Computed values

monoclinic cobalt(III) oxide (#12) by PBE+U -> atomic volume 9.6 Å³/atom
Al(OH)3·H2O (Pc) by r2SCAN+D4 -> mass density 2.46 g/cm3, decomposition energy ΔEd (compound minus competing phases) 32 meV/atom
hexagonal TaInS2 (#194) by DFT-r2SCAN -> atomic volume 21.0 Å³/atom
orthorhombic RuTaB (#51) by DFT-r2SCAN -> atomic volume 12.1 Å³/atom
orthorhombic AlGd2Ge2 (#71) by DFT-r2SCAN -> net spin moment 2.95 μB per atom
BiTeCl (Amm2) by r2SCAN+D4 -> mass density 5.34 g/cm3, decomposition energy ΔEd (compound minus competing phases) 235 meV/atom
orthorhombic NiPrSrO4 (#65) by DFT-r2SCAN -> mass density 6.52 g/cm3, decomposition energy ΔEd (compound minus competing phases) -37 meV/atom
monoclinic Ca2CN2I2 (#12) by r2SCAN+rVV10 -> ΔHf -1.39 eV/atom
Na2Si5B50O18 (P1) by r2SCAN+rVV10 -> shear modulus 78 GPa, elastic modulus 193 GPa
hexagonal Y2LiB6 (#191) by DFT-r2SCAN -> atomic volume 11.2 Å³/atom
SrZnV2O7 (P21/c) by DFT-r2SCAN -> atomic volume 13.4 Å³/atom
orthorhombic SnYGe (#63) by DFT-r2SCAN -> theoretical bandgap 0.00 eV